L12 Fe3Ge by PBEsol -> bulk modulus B_0 212 GPa
Mn2O5Sr2 in Pbam, #55 by r2SCAN+U -> bulk modulus B_0 122 GPa
LiV3Se4 in P-43m by r2SCAN -> bulk modulus B_0 51 GPa
Be19Rh40Si21 in I4/m, #87 by r2SCAN -> bulk modulus B_0 253 GPa
TeO2F2 in P21/c by r2SCAN+rVV10 -> bulk modulus B_0 50 GPa
Al15Cu4GaLa5 in I4, #79 by r2SCAN -> bulk modulus B_0 84 GPa
Mn3Na4O7Si in P3, #143 by r2SCAN+U -> bulk modulus B_0 47 GPa
AgMoRbS4 in I-4, #82 by r2SCAN+rVV10 -> bulk modulus B_0 21 GPa
InN3W in R-3m, #166 by r2SCAN -> bulk modulus B_0 93 GPa
As6N7O7SbTh14 in P3, #143 by r2SCAN+rVV10 -> bulk modulus B_0 136 GPa
Fe3O5 in P21/c, #14 by r2SCAN+U -> bulk modulus B_0 99 GPa
Ti3OsIr in C2/m by r2SCAN -> bulk modulus B_0 220 GPa
Fe3Co3Ga2 in Pmmm by r2SCAN -> bulk modulus B_0 174 GPa
CCo3Zr5 in P4/mmm, #123 by r2SCAN -> bulk modulus B_0 140 GPa
InO2Sc2 in I4/mmm, #139 by r2SCAN -> bulk modulus B_0 68 GPa
Heusler Co2SnZr in Fm-3m, #225 by PBEsol -> bulk modulus B_0 175 GPa